Task: estimate the r2SCAN with hybrid band edges result for amorphous Ti0.9La0.1O1.95 on 4H-SiC (remark: a learned potential made the glass; this method failed a lab check: barrier for electrons).
Answer: electron barrier -0.414 eV